Computed values

* Pd4AgSb [C2/m, No. 12]: r²SCAN unscreened plasma energy of the conduction electrons 5.42 eV, smallest principal Drude plasma energy ħω_p 4.44 eV, plasmonic figure of merit −ε′/ε″ at 633 nm 0.51, solar absorptance αs (opaque) 34 %, light transmittance τv of a 10 nm layer 30 %, bandwidth of hyperbolic dispersion 0.00 eV
* Y3Mg3CuSn2 [P-62m]: r²SCAN atomic volume 23.8 Å³/atom